{"formula": "PbBPO5", "sg": "P3121", "xc": "r2SCAN", "remark": "without LO-TO splitting", "highest phonon wavenumber at q = 0 (without LO–TO splitting) [cm⁻¹]": 1172}